DFT results

## Sn3Pr5 (#193), without spin polarization
r2SCAN meta-GGA results
ΔHf: -0.81 eV/atom

## In2AgTe3I (#8)
r²SCAN+rVV10 results
ΔHf: -0.39 eV/atom

## Ti2CN (#166)
r2SCAN meta-GGA results
ΔHf: -1.50 eV/atom

## C9H11O2N3S (#9)
r²SCAN+D4 results
ΔHf: -0.18 eV/atom

## KAs (#19)
r2SCAN meta-GGA results
ΔHf: -0.59 eV/atom
lab value: formation enthalpy -102.9 kJ/mol (298 K)

## Cu4Ni2Sr3P6 (#139)
r2SCAN meta-GGA results
ΔHf: -0.73 eV/atom

## Te3Se (#12)
r²SCAN+rVV10 results
ΔHf: 0.08 eV/atom

## In8Na (#139)
r2SCAN meta-GGA results
ΔHf: -0.07 eV/atom

## Cs2Ti4O9 (C2/m)
HSE06 hybrid DFT results
ΔHf: -2.96 eV/atom

## BaSi2O2N2 (#60)
r2SCAN meta-GGA results
ΔHf: -2.29 eV/atom

## W2CaO7 (#36)
r2SCAN meta-GGA results
ΔHf: -2.59 eV/atom

## CdSbP (#5)
r²SCAN+rVV10 results
ΔHf: -0.05 eV/atom

## BeLu2Si (#11)
r2SCAN meta-GGA results
ΔHf: -0.51 eV/atom

## Ga2Si2O7 (C2/m)
r2SCAN meta-GGA results
ΔHf: -2.54 eV/atom

## Cu2KCl3 (#71)
r²SCAN+rVV10 results
ΔHf: -1.12 eV/atom

## BaSr2AlO4F (I4/mcm)
r2SCAN meta-GGA results
ΔHf: -3.36 eV/atom

## GaFeMgO4 (#74)
r²SCAN+U results
ΔHf: -2.26 eV/atom

## Sc2MnO4 (#227)
r²SCAN+U results
ΔHf: -3.38 eV/atom

## Cu4Pt5 (#139)
r2SCAN meta-GGA results
ΔHf: -0.12 eV/atom

## Ni4Zn (I4/m)
r2SCAN meta-GGA results
ΔHf: -0.08 eV/atom

## CrLaSe3 (#62)
r2SCAN meta-GGA results
ΔHf: -1.60 eV/atom

## YMn2O5 (Pbam)
r²SCAN+U results
ΔHf: -2.67 eV/atom

## Sr3Nb5O15 (P4/mbm)
r2SCAN meta-GGA results
ΔHf: -3.10 eV/atom

## NbFeBa4O8 (#65)
HSE06 hybrid DFT results
ΔHf: -2.72 eV/atom

## ThNd2Si4 (#71)
r2SCAN meta-GGA results
ΔHf: -0.77 eV/atom

## Be15Co8Hf6 (#225)
r2SCAN meta-GGA results
ΔHf: -0.21 eV/atom

## full-Heusler SnPd2Sc
r²SCAN+rVV10 results
ΔHf: -0.91 eV/atom

## SrP (#189)
r²SCAN+rVV10 results
ΔHf: -1.26 eV/atom

## CuSr2SeO6 (#12)
HSE06 hybrid DFT results
ΔHf: -1.64 eV/atom

## AuRbO2 (#63)
r2SCAN meta-GGA results
ΔHf: -0.88 eV/atom

## Co2AsO4Cl (#11)
GGA-PBEsol results
ΔHf: -0.92 eV/atom

## β-ZnB4O7
r2SCAN meta-GGA results
ΔHf: -2.42 eV/atom